First-principles data

Within r2SCAN meta-GGA, the S atom at the [1-210]-axis symmetric tilt grain boundary on the (10-12) plane of hcp Ru (Γ = 1/0.69 atoms/nm²) (remark: not checked against measurements) is found to have a solute energy at the fracture surface, left in place after cleavage, relative to substitutional solution in bulk Ru (negative = segregates) of -2.82 eV.